DFT results

[r2SCAN+rVV10] silver indium telluride [P-4m2]: calculated direct band gap = 0.26 eV [observed: AgInTe2 (I-42d): smallest direct gap 1.12 eV (300 K, absorption)]
[DFT (r2SCAN)] (013)-oriented N3Ta2 surface [P21/m]: surface energy σ = 1.67 J m-2
[DFT (LDA)] (101)-oriented MoSiZr surface [Pnma]: surface energy σ = 2.55 J m-2
[r2SCAN+rVV10] (111)-oriented GaSbSr4 surface [Pnma]: surface energy σ = 0.67 J m-2
[r2SCAN+rVV10] SbSc5Te5 [C2/m], interstitial Br atom (Br(i)): interstitial bromine binding energy = -0.14 eV, relaxation volume Ω_rel of an interstitial bromine atom = 20.6 Å^3, Δμ_tot of the cell upon incorporation of a single Br atom = 0.00 μB
[DFT (r2SCAN)] (111)-oriented Ir4Sc3Zn surface [P4/mmm]: electron work function = 4.13 eV
[DFT (r2SCAN)] CHf4N3 [R-3m]: rigidity modulus = 180 GPa, Young's modulus E = 443 GPa
[hybrid DFT (HSE06)] As24MoSb7Te48 [Cm]: calculated bandgap energy = 0.54 eV